{"compound": "yttrium-doped AlN, rocksalt phase, doping level 16.7% of cation sites", "system": "zero pressure, one Al40Y8N48 SQS", "method": "r²SCAN+rVV10", "remark": "this method missed its lab check", "energy relative to the wurtzite phase [meV per formula unit]": 326.5}
{"compound": "B3 (zinc blende) AlN substitutionally doped with 8.33 cation% Ti and 8.33 anion% C", "system": "zero pressure, one Al44Ti4C4N44 SQS", "method": "r²SCAN+rVV10", "remark": "not checked against measurements", "energy relative to the wurtzite phase [meV per formula unit]": 49.3}